first transition state for cleavage of the Si-N bond in the silicon nitride cluster model SiF3-NHSi(NH2)3 by aqueous HF2⁻, 3 further explicit waters, etchant at 1 mol/L, associative path; at this point: Si-F forms
functional: B3LYP-D4/C-PCM
distance between the central Si and the leaving N: 1.664 Å
magnitude of the imaginary frequency ν‡: 49 cm⁻¹
length of the forming Si–F bond: 2.888 Å
angle of the bond being formed to the leaving-group bond: 68 °

zircon-type HfSiO4, vacancy on the hafnium sublattice complexed with a silicon antisite on the hafnium site, charge 0, spin 1, about C1 symmetry, nucleus: O with 1 Si at 1.62 Å and 2 Hf at 2.12 to 2.34 Å, 5.22 Å from the atom with the most spin
functional: HSE
principal component of A(¹⁷O) with the smallest absolute value: -0.44 MHz
intermediate-magnitude principal value of the ¹⁷O hyperfine tensor: -0.48 MHz
¹⁷O HFC principal value Aii (greatest in magnitude): -8.28 MHz
A_iso^core(¹⁷O): 2.02 MHz

interstitial F near the a-Al2O3/a-InGaZn4O7 interface, on the a-Al2O3 side, 5.3 Å from interface 1, bonds to Al: 2 at charge +1, 1 at charge -1
functional: HSE
remark: one site in one model; a metastable level; the glass itself may hold the carrier; includes a wider rearrangement of the stack; its depth differs with its charge; this method missed its lab check; includes rebonding
Franck–Condon (vertical) transition level from charge 0 to -1, above Ev of a-InGaZn4O7: 2.74 eV
E_relax after vertical transition (0 → -1): 1.80 eV
configuration coordinate displacement ΔQ for the 0/-1 transition: 20.9 amu^½ Å

chlorinated α-Al2O3(0001), with 5.1 terminal Cl and 5.1 bridging OH per nm², N atom (in C4H12NSi; bonded to 2 C and Si, and to Al of the surface) of the adsorbed product of the step O-H* + SiH2(NEt2)2 → O-SiH2(NEt2)* + HNEt2, coverage 0.73 per nm²
functional: r2SCAN ΔSCF on r2SCAN+rVV10 geometries
remark: its lab check passed, but had no case like this; the product may have lower forms
EB(N 1s) (adsorbate-free surface E_vac = 0, calibrated to one experimental line): 405.30 eV

aqueous HF cleaving the Si-Si bond of SiH2(NH2)-SiH3 (silicon-rich nitride, cluster model), 3 additional explicit water molecules, 1 M etchant, associative mechanism
functional: PBE0-D3(BJ)/SMD//B3LYP-D4
remark: this method missed its lab check
Gibbs free energy of the reactant complex relative to the separated reactants at 25 °C: 6.9 kJ/mol
activation free energy from the separated reactants to the first transition state (Si–F bond formation) at 25 °C: 20.1 kJ/mol
ΔG of the first intermediate (adduct) vs. separated reactants at 25 °C: -35.7 kJ/mol
G(INT2, adduct) − G(separated reactants) at 25 °C: 13.1 kJ/mol
Gibbs free energy of TS3 relative to separated reactants (Si–Si cleavage, 25 °C): 49.5 kJ/mol
G(Int3) − G(separated reactants) at 25 °C (Int3: bond cleaved, new group on the centre): 35.1 kJ/mol

reactant complex of the gas-phase oxygen transfer Ir(EtCp)(CO) + N2O → IrO(EtCp)(CO) + N2, triplet state
functional: ωB97M-V//ωB97X-D3(BJ)
remark: not checked against measurements; strong spin-orbit coupling is left out
enthalpy relative to the separated reactants at 298 K: -16.0 kJ/mol

amorphous In-Ga-Zn oxide (In:Ga:Zn = 3:2:1), O atom (neighbours Ga at 1.86 Å (which has 4 O), Ga at 1.94 Å (5 O), Zn at 2.05 Å (5 O), In at 2.36 Å (6 O); 2.26 Å from the defect) at an O vacancy (charge +2; the missing O was bonded to 1 In, 2 Ga and 1 Zn; nearest metals In at 2.3 Å, Ga at 2.3 Å, Ga at 2.4 Å, Zn at 2.9 Å and Ga at 3.0 Å)
functional: r²SCAN
remark: such values missed their lab check; a learned potential made the glass
oxygen-17 quadrupolar coupling C_Q: 3.38 MHz
quadrupolar asymmetry parameter ηQ: 0.80

clean Cu(100) surface, surface Cu atom (bonded to 8 Cu, and to O of the adsorbate; 0.1 Å above the adsorbate-free surface's top heavy atom) beside the adsorbed product of the step CoCp(CO)2 → Co(C5H5)(CO)* + CO*, θ = 0.99 nm⁻²
functional: RPBE ΔSCF on r2SCAN+rVV10 geometries
remark: its lab check passed, but had no case like this; the product may have lower forms
Cu 2p3/2 core-level binding energy (CLBE, Fermi-level reference, aligned to one measured peak): 932.42 eV
Cu 2p3/2 CLS relative to the substrate component: -0.39 eV

single S atom inserted into amorphous MoN, one periodic cell, bottleneck saddle of the easiest infinite path, local environment N (1.64 Å), Mo (2.30, 2.42, 2.44, 2.71, 2.72 Å), ZPE-uncorrected
functional: RPBE on rescaled r2SCAN geometries
remark: not checked against measurements; an unconverged hop may be higher; for H in metallic glasses such barriers are mostly above the measured ones; a learned potential made the glass
overall activation barrier per atom for permeation from triplet S2 in the gas phase: 3.04 eV

interstitial H in non-crystalline In-Sn oxide of metal ratio In:Sn = 5:1, charge: +1, geometry: hydroxyl, O–In: 2.12 Å, O–Sn: 2.26 Å, H to next O: 1.63 Å
functional: r²SCAN
remark: a learned potential made the glass; this method's wavenumbers just missed their lab check
harmonic O-H stretching frequency: 3005 cm⁻¹
oxygen–hydrogen bond length: 1.000 Å
net atomic charge of H from Bader analysis: 0.61 e

N on O's site near the interface of amorphous HfO2 on amorphous InGa3Zn2O8, 5.5 Å into the amorphous HfO2 from interface 1, at a site bonded to 4 Hf
functional: HSE
remark: one site in one model
spin-only total magnetic moment of the supercell, charge state +4: 1 μ_B
shortest bond length of the N atom, to O, charge state +4: 1.285 Å
IAO atomic charge of N for the defect in charge state +4: 0.10 e
maximum Hirshfeld spin moment on a single atom (N), charge state +4: 0.49 μ_B

adsorbate-free InP(110), etch step *In + *PH2 + HF(g) → *In-F + PH3(g) (HF turning PH2 into PH3; once the site has reacted with 2 HF), 1.47 nm² slab model
functional: rev-vdW-DF2//r2SCAN+rVV10
remark: not checked against measurements
initial-state adsorption energy Ead (negative for binding): -0.61 eV
relative energy of the separated products (separated reactants = 0): 0.40 eV
E(adsorbed products) − E(separated reactants): -0.66 eV

reaction Rh(acac)(cod)* → Rh(cod)* + acac* on Rh(111) precovered with 11.4 Al per nm², 1.57 nm² cell, acac: acetylacetonate, cod: 1,5-cyclooctadiene
functional: harmonic transition-state theory on r2SCAN+rVV10//rev-vdW-DF2
remark: the same calculation in rev-vdW-DF2 missed its lab check on clean surfaces' barriers; a bond is so stretched that an adsorbate may be little more than its pieces; the layer has a lower arrangement that the search missed; the search may have missed a lower arrangement of the layer; the slab's lower magnetic state isn't used; may be too fast, as any rise to the separated fragments isn't counted
lg(k_fwd/s⁻¹) at 200 °C: 11.5
lg(k_fwd/s⁻¹) at 300 °C: 11.8
lg(k_fwd/s⁻¹) at 400 °C: 11.9

4H-SiC (space group P63mc), magnesium-for-silicon substitution complexed with a chlorine-for-carbon substitution, 4H polytype, charge 0, spin 1/2, on the hexagonal site of C and the quasi-cubic site of Si, about C1 symmetry, nucleus: C with 4 Si at 1.88 to 1.90 Å, 4.39 Å from the atom with the most spin
functional: HSE
A_iso(¹³C): 24.1 MHz
¹³C anisotropic hyperfine parameter b (A∥ = a + 2b): 1.53 MHz
N↑ − N↓ in the atom's Voronoi cell: 0.016 electrons
l = 0 projected spin population in the atom's PAW sphere: 0.003 electrons
atomic p spin population ρp (PAW sphere): 0.008 electrons

cluster of 6 Mg atoms on the clean rutile TiO2(110) surface
functional: r2SCAN+rVV10
remark: depends on the slab's thickness; this method missed its lab check; reactions weren't searched for, so a lower one may exist
energy of the configuration with broken surface bonds relative to the lowest-energy intact one: -0.10 eV

amorphous ZrO2 on amorphous SiO2, Si atom (bonded to 1 H at 1.44 Å and 3 O at 1.60 to 1.64 Å; bonded to the added H; 3.0 Å into the amorphous SiO2 from the interface) at interstitial H (charge -1; 2.5 Å into the amorphous SiO2 from the interface) in a stack
functional: HSE
remark: one small model of the interface
IAO partial charge on Si in the ground state: 1.55 e

amorphous Ga-Zn-O with Ga:Zn = 2:1, O atom (neighbours Ga at 1.80 Å (which has 4 O), Ga at 1.85 Å (3 O), Zn at 1.91 Å (4 O); 2.83 Å from the defect) at an O vacancy holding two H (charge 0; as two H on metals; the missing O was bonded to 3 Ga; nearest metals Ga at 1.8 Å, Ga at 2.1 Å, Ga at 2.2 Å, Zn at 3.4 Å and Ga at 3.5 Å)
functional: r²SCAN
remark: such values missed their lab check; a learned potential made the glass
oxygen-17 quadrupolar coupling C_Q: 4.53 MHz
quadrupolar asymmetry parameter ηQ: 0.34

gas-phase reaction HfH2Cl2 + H2 → HfH3Cl + HCl
functional: PW6B95-D3(BJ)//ωB97X-D3(BJ)
remark: the same calculation in ωB97M-V missed its lab check on transition metals' reaction enthalpies
molar reaction enthalpy ΔrH at T = 298 K: 210.3 kJ/mol

O3 adsorbed on Ru(0001) with a precoverage of 9.8 CO nm⁻², lateral cell area: 1.02 nm²
functional: rev-vdW-DF2
remark: an adsorbed state may be short-lived; it may split as it lands
shortest adsorbate-to-substrate O–Ru bond distance: 1.96 Å
internal O-O bond length of the adsorbate: 1.42 Å

gas-phase dissociation YCp2(SH)⁺ → YCp2⁺ + SH
functional: ωB97M-V//ωB97X-D3(BJ)
remark: not checked against measurements
dissociation energy at 0 K: 1.02 eV

Ti2CN (space group I41/amd), manganese diffusion via vacancies, atomically ordered alloy, impurity substituting for titanium and paired with a vacant titanium site
functional: optB86b-vdW on r2SCAN geometries
remark: the same calculation in r2SCAN missed its lab check
diffusion activation energy at constant vacancy concentration: 3.68 eV

β-Si3N4(0001) passivated by 6.0 NH2 and 6.0 NH per nm², etch step (*N)2(*NH)SiF + HF(g) → (*N)2SiF2···*NH2 (HF adding across the Si-N back bond (to *NH)), A = 1.50 nm² per surface cell
functional: transition-state theory on ωB97M-V//r2SCAN+rVV10 with a CCSD(T) cluster correction
remark: r2SCAN+rVV10 missed its lab check on barriers
lg(r/s⁻¹) per free surface site at 250 °C, starting from the gas at a pressure of 1 Torr: -6.3
lg(r/s⁻¹) per free surface site at 600 °C, starting from the gas at a pressure of 1 Torr: -2.8
log10 of the kinetic constant in s⁻¹ for the adsorbed molecule passing over the barrier at 25 °C: -13.1
log10 of the kinetic constant in s⁻¹ for the adsorbed molecule passing over the barrier at 250 °C: -2.1
log10 of the kinetic constant in s⁻¹ for the adsorbed molecule passing over the barrier at 600 °C: 3.7

OH on vicinal-silanol-terminated α-quartz SiO2(10-10) (7.6 silanols per nm²), intact molecule, surface coverage 0.76 nm^-2
functional: RPBE-D3//r2SCAN+rVV10
remark: the same calculation in r2SCAN+rVV10 missed its lab check
ΔE_ads (negative means binding): -0.45 eV

Nb3Al (space group Pm-3n)
functional: PBEsol on rescaled r2SCAN geometries
remark: not checked against measurements
area-normalized bulk ballistic conductance G_bal/A along [100] at 300 K: 0.967 ×10¹⁵ S/m²

TiSi (space group Pnma), beryllium diffusion via vacancies, on the Si site, paired with a V_Si, axes b < c < a
functional: PBEsol on r2SCAN geometries
remark: not checked against measurements
Eb(solute–vacancy), with Eb > 0 for attraction: -0.08 eV

transition state of the gas-phase ligand exchange Pt(CH3)3Cp + Al(CH3)3 → Pt(CH3)4 + Al(CH3)2Cp, on the singlet surface
functional: ωB97X-D3(BJ)
breaking Pt–C bond length: 2.30 Å
Mayer bond order of the breaking Pt–C bond: 1.02
breaking Al–C bond length: 1.99 Å
Mayer bond order of the breaking Al–C bond: 0.98
length of the forming Pt–C bond: 3.02 Å
Mayer bond order of the incipient Pt···C bond: 0.15

hexagonal La2O3 (space group P-3m1), zinc-for-lanthanum substitution, charge 0, spin 1/2, about Cs symmetry, nucleus: La with 7 O at 2.31 to 2.70 Å, 2.7 Å from the atom with the most spin
functional: r2SCAN on HSE06 geometries
remark: a lower, rearranged state exists; the isotropic part lacks core polarization
isotropic hyperfine constant a_iso of ¹³⁹La: -3.25 MHz
axial component T of the ¹³⁹La A-tensor (A∥ = a_iso + 2T): 26.1 MHz

Si monomer on Nb(110)
functional: GGA-PBEsol
remark: not checked against measurements
adatom adsorption energy E_ads (gas-phase atom as zero, negative if bound): -5.390 eV

zincblende ZnS, interstitial molybdenum atom
functional: r2SCAN with HSE06 band edges
remark: a lower state may be missing
highest stable defect charge state: 3 e
lowest stable charge state: 0.00 e

aqueous cleavage of the Si-H bond of SiF3-H by HF2⁻ with NH4⁺, microsolvated by 3 additional H2O, c(preassociated etchant) = 1 mol/L, associative path
functional: DLPNO-CCSD(T)/CBS//B3LYP-D4 plus ωB97M-V/SMD solvation
remark: this method missed its lab check; the change with temperature is unreliable; rough, as its top isn't a saddle
log10 of the pseudo-first-order Eyring rate constant per bond in s⁻¹ at 80 °C and 1 mol/L preassociated etchant: 6.1

ZrO2 with an amorphous structure, reaction Zr-O + CH3OH → Zr-OCH3 + H-O of one molecule with one Zr-O bond, d(Zr–O) = 2.18 Å, bond selected for a low-lying product, attacked Zr 6-fold coordinated by O, leaving O 4-fold coordinated by Zr, angles 100°, 103°, 106° to the bond
functional: r2SCAN on r2SCAN+rVV10 geometries
remark: the same calculation in r2SCAN+rVV10 missed its lab check on reaction energies; a learned potential made the glass; other bonds change too; the search is unsure in glasses with a metal; the attacked bond doesn't fully break
ΔrE relative to the infinitely separated molecule and glass, negative if exoergic: 0.20 eV

diamond cubic Si (space group Fd-3m), S on Si's site next to Te on Si's site, charge +1, spin 1/2, about Cs symmetry, nucleus: Si with 4 Si at 2.35 to 2.36 Å, 3.85 Å from the atom with the most spin, mean of 2 alike
functional: PBEsol on HSE06 geometries
remark: probably depends on the cell's size; sensitive to the k-mesh; the isotropic part lacks core polarization
²⁹Si a_iso: -16.0 MHz
anisotropic ²⁹Si hyperfine constant b (A∥ = a + 2b): -0.45 MHz